Computed values

## tetragonal CoGa₅Ti (No. 123)
r2SCAN results
permittivity at 633 nm (ε1): 6.2
permittivity at 633 nm (ε2): 20